| compound | symmetry | theory | result |
|---|---|---|---|
| Li3Np3TiS8 (lithium neptunium titanium sulfide) | R-3m, rhombohedral | r2SCAN | nearest neighbours (Ti–S) 2.50 Å; nearest neighbours (Li–S) 2.70 Å; nearest neighbours (Np–S) 2.76 Å |
| intermetallic RuPt6Zn | P4/mmm, tetragonal | r2SCAN | nearest neighbours (Pt–Pt) 2.76 Å; nearest neighbours (Pt–Zn) 2.76 Å; nearest neighbours (Ru–Pt) 2.77 Å |
| intermetallic TiTa4Nb3 | Pmmm, orthorhombic | r2SCAN | nearest neighbours (Ta–Nb) 2.82 Å; nearest neighbours (Ti–Ta) 2.86 Å |
| C15H17FN2O5 | P21 | r2SCAN+rVV10 | nearest neighbours (C–H) 1.08 Å; nearest neighbours (O–N) 1.22 Å; nearest neighbours (C–F) 1.35 Å; nearest neighbours (C–C) 1.38 Å; nearest neighbours (C–O) 1.42 Å |
| Y4Mg5 | I4/mmm | r2SCAN | nearest neighbours (Mg–Mg) 3.18 Å; nearest neighbours (Y–Mg) 3.20 Å |
| RuZnGe4 (ruthenium zinc germanide) | I4/mcm, tetragonal | r2SCAN | nearest neighbours (Ru–Zn) 2.53 Å; nearest neighbours (Ge–Ge) 2.57 Å |
| FER-type zeolite SiO2 | Immm, orthorhombic | r2SCAN | nearest neighbours (Si–O) 1.60 Å |
| intermetallic TaMo | P4/nmm, tetragonal | r2SCAN | nearest neighbours (Mo–Mo) 2.71 Å; nearest neighbours (Ta–Mo) 2.76 Å |
| NaIn(SeO4)2 | C2/m, monoclinic | r2SCAN | nearest neighbours (Se–O) 1.60 Å; nearest neighbours (In–O) 2.13 Å; nearest neighbours (Na–O) 2.34 Å |
| Li6TlIrO6 (lithium thallium iridium oxide) | R-3m, rhombohedral | r2SCAN | nearest neighbours (Li–O) 1.94 Å; nearest neighbours (Ir–O) 2.00 Å; nearest neighbours (Li–Tl) 2.96 Å |
| MnCo6P4 (manganese cobalt phosphide) | P-6m2, hexagonal | r2SCAN | nearest neighbours (Co–P) 2.15 Å; nearest neighbours (Mn–P) 2.65 Å |
| CaNi6Sb4 (calcium nickel antimonide) | P-6m2, hexagonal | r2SCAN | nearest neighbours (Ni–Sb) 2.48 Å; nearest neighbours (Ca–Sb) 3.07 Å |